First-principles data

Crystal  Case  Theory  Remark  Result
electron-impact dissociative ionization of gaseous TiCl₃(Me-amd) to neutral TiCl₃ and a rearranged Me-amd⁺ cation, with 2 electrons leaving  Me-amd: N,N'-dimethylacetamidinato  r2SCAN-D4//ωB97X-D3(BJ)  not checked against measurements  0 K thermochemical threshold energy 11.89 eV
hydroxylated α-Al₂O₃(0001) termination with 15.3 μ-OH/nm²  Cl atom (in CH3AlClO3; bonded to Al; accepting an H bond from O) of the adsorbed product of the step O-AlMeCl* + O3 → O-AlCl(OOOMe)* (earlier: AlMe2Cl monomer binds at O-H and loses Me as CH4), adsorbed at a surface density of 0.73 × 10¹⁴ per cm²  HSE06 ΔSCF on r2SCAN+rVV10 geometries  not checked against measurements; the product may have lower forms  ΔEB(Cl 2p3/2) relative to gaseous Me2AlCl, Cl bonded to Al -2.95 eV